Within DD-PBE0 on HSE06 geometries, a Pt interstitial (Pt<sub>i</sub>) in wurtzite gallium(III) nitride (charge +1, spin 1/2, about C1 symmetry, nucleus: Ga with 4 N at 1.90 to 1.95 Å, 3.6 Å from the atom with the most spin) is found to have a ⁶⁹Ga quadrupole coupling constant of -8.97 MHz and a ∫(ρ↑ − ρ↓) dV over the atom's Voronoi cell of 0.003 electrons.

Be at the Ga position (BeGa) in beta-gallium(III) oxide [C2/m] (charge 0, spin 1/2, on the Ga site with 4 O at a mean 1.84 Å, about Cs symmetry, nucleus: Ga with 4 O at 1.83 to 1.87 Å, 3.36 Å from the atom with the most spin, mean of 2 alike) was studied in PBEsol on HSE06 geometries, where its ⁶⁹Ga quadrupole coupling constant equals 21.3 MHz and its ∫(ρ↑ − ρ↓) dV over the atom's Voronoi cell equals 0.000 electrons.